Calculated properties

Q: What does DFT (PBEsol) give for a substitutional Al impurity at the Sn site (Al(Sn)) (site 2 of 2) in monoclinic Cu2Cd3Sn3O8 [C2] (substituted fraction x = 1/6)?
A: The ΔE_sub is -2.2 eV.

Task: estimate the PET-OMat-S (machine-learned potential) result for a substitutional Si impurity at the Ga site (Si(Ga)) (site 3 of 5) in trigonal Ga5AlAs6 [P3m1] (substituted fraction x = 1/20).
Answer: ΔE_sub 0.9 eV

Task: estimate the MACE-MPA-0 (machine-learned potential) result for a substitutional Sn impurity at the Ga site (Sn(Ga)) in trigonal ordered AgGa0.5Al0.5O2 [P-3m1] (substituted fraction x = 1/4).
Answer: ΔE_sub 1.2 eV

Q: What does PET-OMat-S (machine-learned potential) give for a substitutional Ga impurity at the Si site (Ga(Si)) in fluorite-type cobalt disilicide [Fm-3m] (substituted fraction x = 1/16)?
A: The ΔE_sub is 0.6 eV.

Task: estimate the MACE-MPA-0 (machine-learned potential) result for a substitutional Ge impurity at the Al site (Ge(Al)) in rhombohedral MgAl [R-3m] (substituted fraction x = 1/16).
Answer: ΔE_sub -0.2 eV

Q: What does DFT (r2SCAN) give for Ge substituting for Si (site 5 of 5) in Mo2Pt4NiSi5 [Pm] (1 in 10)?
A: The ΔE_sub is 0.5 eV.

Task: estimate the DFT-LDA result for a substitutional Cu impurity at the Si site (Cu(Si)) (site 1 of 5) in orthorhombic ordered CoNiSi3.5Ge0.5 [Fmm2] (substituted fraction x = 1/14) (remark: doubtful: it includes the strain energy of another functional's geometry).
Answer: ΔE_sub 1.2 eV

Q: What does PET-OMat-S (machine-learned potential) give for a substitutional Mo impurity at the Ta site (Mo(Ta)) (site 2 of 2) in monoclinic ordered Ta0.6Nb0.4 [C2/m] (substituted fraction x = 1/15)?
A: The ΔE_sub is -0.2 eV.

Task: estimate the MACE-MPA-0 (machine-learned potential) result for a substitutional S impurity at the P site (S(P)) (site 2 of 3) in rhombohedral ordered AlP0.75As0.25 [R3m] (substituted fraction x = 1/12).
Answer: ΔE_sub -0.2 eV

Task: estimate the DFT (PBEsol) result for a substitutional Sn impurity at the Al site (Sn(Al)) (site 1 of 2) in trigonal InAl2As3 [P3m1] (-1% biaxial strain in the (0001) plane (cubic {111}), 1 in 8 substituted).
Answer: ΔE_sub 1.5 eV

Task: estimate the DFT-LDA result for a substitutional In impurity at the Pt site (In(Pt)) (4-fold site) in jacutingaite (Pt2HgSe3) (substituted fraction x = 1/12).
Answer: ΔE_sub 0.5 eV

Task: estimate the SevenNet-l3i5 (machine-learned potential) result for a substitutional Se impurity at the P site (Se(P)) (next to 6 Al) in hexagonal ScAl2P3 [P-6m2] (substituted fraction x = 1/12).
Answer: ΔE_sub -0.9 eV

Task: estimate the PBE+rVV10L result for a substitutional Sb impurity at the Te site (Sb(Te)) in cadmium(II) telluride (substituted fraction x = 1/16) (remark: doubtful: it includes the strain energy of another functional's geometry).
Answer: ΔE_sub 1.5 eV

Q: What does DFT (PBE) give for a substitutional Zr impurity at the Ti site (Zr(Ti)) in orthorhombic Ti2WSi6 [C222] (substituted fraction x = 1/8) (remark: doubtful: it includes the strain energy of another functional's geometry)?
A: The ΔE_sub is 0.3 eV.

Task: estimate the DFT (PBE) result for a substitutional P impurity at the S site (P(S)) in beta-disodium disulfide [P6_3/mmc] ((0001)-oriented, in-plane biaxial strain of +1%, 1 of 16 sites doped) (remark: doubtful: it includes the strain energy of another functional's geometry).
Answer: ΔE_sub 1.7 eV

Task: estimate the DFT (PBE) result for a substitutional Sb impurity at the S site (Sb(S)) in a sheet of TiSSe (substituted fraction x = 1/12) (remark: doubtful: it includes the strain energy of another functional's geometry).
Answer: ΔE_sub 2.6 eV